With r²SCAN, we obtain for Cl on C's site next to interstitial C in 4H-SiC (space group P63mc) (on the hexagonal site of C, net spin 0 μB at charge +1 and 1 μB at charge 0, in a metastable form at charge +1) (remark: it has rearranged away from the named sites; this method missed its lab check) a (+/0) defect level above the top of the valence band of 1.83 eV and a (+/0) defect level below the bottom of the conduction band of 0.78 eV.